Computed values

HfZrO4 (hafnium zirconate) (P2_1, monoclinic), O-site Br, ordered alloy, 2a site coordinated by 2 Zr, 1 Hf and 1 O at an average distance of 2.21 Å / DD-RSH-CAM (remark: this charge state isn't settled) / distance from the Br atom to its nearest neighbour, Zr (charge -2): 2.50 Å / displacement of the Br atom from the lattice site (charge -2): 0.31 Å / distance from the Br atom to its nearest neighbour, Zr (charge -3): 2.50 Å / displacement of the Br atom from the lattice site (charge -3): 0.29 Å